We ran PET-OMAD-S (machine-learned potential) on face-centered cubic titanium and found that its energy relative to hcp is 55.71 meV per atom.
When Ru (Fm-3m) is calculated with EAM (force field), the energy relative to hcp is 152.2 meV per atom.
We ran EAM (force field) on elemental magnesium (Im-3m, No. 229) and found that its energy relative to hcp is 17.62 meV per atom.
We ran CHGNet 0.3.0 (machine-learned potential) on face-centered cubic lanthanum metal and found that its energy relative to hcp is 0.00 meV per atom.
When Hf (Im-3m) is calculated with LDA (VWN) (remark: doubtful: it includes the strain energy of another functional's geometry), the energy relative to hcp is 151.5 meV per atom.
When copper (Fd-3m, No. 227) is calculated with EAM (force field), the energy relative to hcp is 142.2 meV per atom.
When 4H-metallic silver (P6_3/mmc, No. 194) (initial structure: P63/mmc) is calculated with SevenNet-0 (machine-learned potential), the energy relative to hcp is -0.090 meV per atom.
We ran TPSS on bcc Fe (Im-3m) (started as bcc) (remark: doubtful: it includes the strain energy of another functional's geometry) and found that its energy relative to hcp is -283.0 meV per atom.